Task: estimate the r2SCAN+U result for CaMnGeO4 in Pnma.
Answer: gain of the lowest order found, collinear or not, over the try's own 0.0 meV per magnetic atom, gain of a non-collinear order with the crystal held 0.0 meV per magnetic atom, gain of a non-collinear order over the lowest collinear one 0.0 meV per magnetic atom, gain of a non-coplanar order over the lowest flat or collinear one 0.0 meV per magnetic atom, lead of the lowest order, collinear or not, over parallel spins 4 meV per magnetic atom and magnetisation with spins free to turn 0.00 T

Q: What does r2SCAN+U give for Sr2FeAlO6 in Fm-3m?
A: The gain of the lowest order found, collinear or not, over the try's own is 0.0 meV per magnetic atom, the gain of a non-collinear order with the crystal held is 0.0 meV per magnetic atom, the gain of a non-collinear order over the lowest collinear one is 0.0 meV per magnetic atom, the gain of a non-coplanar order over the lowest flat or collinear one is 0.0 meV per magnetic atom, the lead of the lowest order, collinear or not, over parallel spins is 5 meV per magnetic atom and the magnetisation with spins free to turn is 0.00 T.

Q: What does DFT (r2SCAN) give for orthoferrite SmFeO3?
A: The gain of the lowest order found, collinear or not, over the try's own is 0.0 meV per magnetic atom, the gain of a non-collinear order with the crystal held is 0.0 meV per magnetic atom, the gain of a non-collinear order over the lowest collinear one is 0.0 meV per magnetic atom, the gain of a non-coplanar order over the lowest flat or collinear one is 0.0 meV per magnetic atom and the lead of the lowest order, collinear or not, over parallel spins is 290 meV per magnetic atom.